Computed values

When AgCu2 (Fd-3m) is calculated with LDA, the formation energy is 0.07 eV per atom.
We ran r2SCAN on GaRh2Ti (I4/mmm) and found that its formation energy is -0.96 eV per atom.
We ran r2SCAN on B3PAsSb (Imm2) and found that its formation energy is 0.01 eV per atom.
When Zn2CdS3 (Cc) is calculated with LDA (remark: doubtful: it includes the strain energy of another functional's geometry), the formation energy is -0.80 eV per atom.
We ran r²SCAN+rVV10 on Sc4InAlN6 (Amm2) (remark: doubtful: it includes the strain energy of another functional's geometry) and found that its formation energy is -1.69 eV per atom.
We ran PBEsol on Sr6Te4SSe (C2/m) and found that its formation energy is -1.85 eV per atom.
When Hf2TiS4Se2 (P3m1) is calculated with HSE06+D3(BJ), the formation energy is -1.66 eV per atom.
When burnt lime (CaO) is calculated with LDA, the formation energy is -3.37 eV per atom. Experimentally, CaO (Fm-3m) has a formation enthalpy of -636 kJ/mol, or -3.3 eV/atom (298 K).
When Cu3AgNi (Imm2) is calculated with r2SCAN, the formation energy is 0.11 eV per atom.
We ran PBEsol+D3(BJ) on ordered Mg0.5Cd0.5S0.5Te0.5 (P3m1) and found that its formation energy is -0.71 eV per atom.
When RbNaAg2Te2 (P-3m1) is calculated with vdW-DF3-opt2, the formation energy is -0.58 eV per atom.
We ran mBEEF on RuCr3Ta4N4 (I4mm) and found that its formation energy is -0.66 eV per atom.
When Al5Ga2As5Sb2 (R3m) is calculated with HSE06 (remark: doubtful: it includes the strain energy of another functional's geometry), the formation energy is -0.48 eV per atom.
We ran HSE06 on ordered K0.5Na1.5S (P-4m2) (remark: doubtful: it includes the strain energy of another functional's geometry) and found that its formation energy is -1.11 eV per atom.
When Mg3K2SiP4 (C222) is calculated with PBEsol+D3(BJ) (remark: doubtful: it includes the strain energy of another functional's geometry), the formation energy is -0.54 eV per atom.
When PdKRbBr2Cl2 (P2/m) is calculated with MS2 (remark: doubtful: it includes the strain energy of another functional's geometry), the formation energy is -1.41 eV per atom.
We ran PBEsol on SnInF5 (Immm) and found that its formation energy is -2.24 eV per atom.
When Al4P3N (P-43m) is calculated with LDA, the formation energy is -0.74 eV per atom.
We ran optB88-vdW on Ti3TaC2 (P-3m1) (remark: doubtful: it includes the strain energy of another functional's geometry) and found that its formation energy is -0.66 eV per atom.
We ran TM on ScTi2Al4 (I4/mmm) and found that its formation energy is -0.41 eV per atom.
When Hf2ZrSnSe8 (P3m1) is calculated with PET-OMat-S+D3(BJ) (machine-learned potential), the formation energy is -1.10 eV per atom.
We ran r²SCAN-L on ordered Ga2.5In1.5N3As (P3m1) (remark: doubtful: it includes the strain energy of another functional's geometry) and found that its formation energy is -0.18 eV per atom.
We ran PET-MAD-S 1.6 (machine-learned potential) on ordered Rh3As1.5P0.5 (Fmm2) and found that its formation energy is -0.57 eV per atom.
We ran HSE06 on Zn4Mg2Se5Te (P3) and found that its formation energy is -0.99 eV per atom.
When Mg3Ir2Cu (Cmmm) is calculated with r²SCAN+rVV10, the formation energy is -0.25 eV per atom.
We ran LDA on ordered Hg0.25Zn0.75Se0.25Te0.75 (Amm2) (remark: doubtful: it includes the strain energy of another functional's geometry) and found that its formation energy is -0.33 eV per atom.
We ran PBEsol on Be2Cd2SeTe3 (Fmm2) and found that its formation energy is -0.37 eV per atom.
When barium dioxide (BaO2) (Fm-3m) is calculated with RPA@r²SCAN (remark: doubtful: it includes the strain energy of another functional's geometry), the formation energy is -1.36 eV per atom. Experimentally, BaO2 (I4/mmm) has a formation enthalpy of -634.3 kJ/mol (single crystal, 298 K).
When CsRbNa2S2 (P4mm) is calculated with PBEsol, the formation energy is -1.10 eV per atom.
When HgBaNaAs (F-43m) is calculated with PBEsol, the formation energy is -0.63 eV per atom.
We ran PET-OMAD-S (machine-learned potential) on Cu3ScY2 (P4/mmm) and found that its formation energy is -0.24 eV per atom.
When CaOCl (C2/m) is calculated with PBEsol, the formation energy is -2.24 eV per atom.